| Crystal | Case | Theory | Remark | Final-state Bader charge of N, including the core-hole charge [e] | Screening electrons gained by the adsorbate with the core hole (Bader count, which overstates charge transfer) |
|---|---|---|---|---|---|
| O-terminated TiN(111) (1 ML of O on the sites of the next N layer, with H on one third of the O atoms) | N atom (in C2H8N, which has no bond to the surface; bonded to 2 H and 2 C; donating 2 H bonds to O) of reacted HNMe2 (turned into C2H8N (with H from the slab, with no bond to the surface)), at a coverage of 1.08/nm² | r²SCAN on r²SCAN+rVV10 geometries | an idealized termination; other products may be lower; the hole is probably overscreened in this small cell; a charge-transfer final state, so the main line may lie higher | -1.24 | 0.47 |